DFT results

We ran PBEsol on r2SCAN geometries on Mn migration by the vacancy mechanism in TiSi2 [Cmcm] (on Ti's site, paired with a vacancy of Ti, axes a < c < b) (remark: not checked against measurements; an upper bound; activation energies built on it missed their lab check) and found that its migration energy along [100] is 4.56 eV, its upper limit of the migration energy within the (010) plane is 5.09 eV, its upper limit on the migration energy for diffusion in all three dimensions is 6.78 eV and its peak energy of the highest impurity–vacancy exchange step, measured from the most strongly bound impurity–vacancy pair is 3.46 eV.